Simulation summary

With r2SCAN+D4, we obtain for a (100) slab of GeSe2 (germanium diselenide) (space group P21/c, #14) an ionization energy of 6.07 eV.

With r2SCAN+rVV10, we obtain for LiMg3InO5 (space group Cmcm, #63) a formation energy of -2.58 eV/atom.